r2SCAN+rVV10 predicts that a substitutionally disordered alloy of Cd0.486Zn0.514Te [F-43m] has a mixing energy of 9.2 meV/atom, a solid-solution interaction parameter W of 0.073 eV per shared site, a calculated density of 5.76 g/cm^3 and an excess volume over the linear Vegard interpolation between end members of -0.3 %.